Simulation summary

[r²SCAN] Al4SrO7 (C2/c), neutral vacant Al site (VAl) (site 2 of 2), 24-atom cell, from the pure elements (remark: doubtful: it includes the strain energy of another functional's geometry): formation enthalpy = 13.47 eV
[HSE03] Al2GaAsSb2 (Imm2), (100) surface plane, 4.2 Å film: EA = 3.54 eV
[WC] CdZnS2, (11-20) film, about 8 Å thick (on the ordered crystal's own axes): ionisation energy = 6.13 eV
[PET-OMat-S (machine-learned potential)] CuNiCoIr (Pmm2), (110) surface plane, 8.5 Å film: E_surf = 1.92 J m-2
[GGA-PBEsol] MoTaN2 (P3m1), substitutional C impurity at the N site (CN) (site 4 of 4), 6.25% C (remark: doubtful: the cells may differ in a second way, such as a distortion that only some of them made, so their differences needn't come from the stated change): average DOS within approximately ±0.4 eV of the Fermi level = 0.312 states/eV per atom
[GGA-PBEsol] Mg2SiGeAs4 (I-4) (remark: doubtful): low-frequency dielectric constant = 13.5
[HSE06@PBE] ZrBa2S4 (I4/mmm), (100) surface plane, 7.4 Å film: ionisation energy = 4.91 eV
[HSE06@PBE] β-Si3N4 (P63/m), (0001) surface, 5.9 Å film: EA = 3.41 eV; vs expt.: Si3N4 (amorphous): electron affinity 2.1 eV
[DFT-LDA] NaZn2Ga2 (I4/mmm), (100) surface, 4.0 Å film: E_surf = 0.74 J m-2
[r²SCAN] InZnScO4 (R3m), (11-20) surface plane, 5.1 Å film: theoretical smallest valence-to-conduction band gap at the same k-point = 2.214 eV
[GGA-PBEsol] TiVC2 (P4/mmm), (110) surface, 6.3 Å film: average DOS within approximately ±0.2 eV of the Fermi level = 0.280 states/eV per atom
[r²SCAN] Be3CuO4 (Amm2), F substituting for O (next to 4 Be), 1 in 16 (remark: doubtful: it includes the strain energy of another functional's geometry): substitution energy = -1.61 eV
[revPBE] WP2 (Cmc21), (010) surface plane, 5.5 Å film: workfunction = 4.88 eV
[PW91] beta-V2Zn2O7 (C2/m), (110) surface plane, 10.1 Å film: EA = 4.95 eV
[revPBE] Si4GeC3 (P-43m), neutral Si-on-C antisite (SiC), 32-atom cell, from the pure elements (remark: doubtful: it includes the strain energy of another functional's geometry): formation enthalpy = 1.07 eV
[GGA-PBE] Ta2O5 (Cmmm), substitutional N impurity at the O site (NO) (site 2 of 3), 2% N: total magnetization of the cell = 1 μB, max. atomic spin moment m_s = 0.509 μB
[r²SCAN] In3P2As (P3m1): lattice parameter a = 4.223 Å, lattice parameter c = 10.35 Å, ρ_calc = 5.003 g/cm³, mean nearest-neighbour (NN) spacing = 2.570 Å, minimum nearest-neighbour distance = 2.557 Å
[MACE-MPA-0 (machine-learned potential)] TiHfGe2Si2 (C2) (remark: without LO-TO splitting): maximum zone-center phonon frequency (no LO-TO splitting) = 304 cm-1
[GGA-PBE] 2H-AlCuO2 (P63/mmc), substitutional Hg impurity at the Al site (HgAl), 1 in 8: total magnetization of the cell = 1.003 μB, max. atomic spin moment m_s = 0.127 μB
[GGA-PBEsol] PbBaS2 (R-3m), substitutional As impurity at the S site (AsS), 1 in 14: total magnetization of the cell = 0.998 μB, max. atomic spin moment m_s = 0.188 μB
[SevenNet-0 (machine-learned potential)] TiO2(B) (C2/m), (100) surface, 5.8 Å film: E_surf = 0.40 J m-2; vs expt.: TiO2 (rutile, P42/mnm): mean surface energy 2.2 J/m² (calorimetry)
[r²SCAN] Hf5CN4 (R-3m), neutral vacant N site (VN) (site 1 of 2), 30-atom cell (remark: doubtful): average DOS within approximately ±0.4 eV of the Fermi level = 0.272 states/eV per atom
[GGA-PBEsol] GeSiS4 (I-4): ΔE_f = -0.51 eV per atom
[GGA-PBE] beta-NaFeO2-type ZnGeN2, (100) surface plane, 11.0 Å film: E_surf = 1.53 J m-2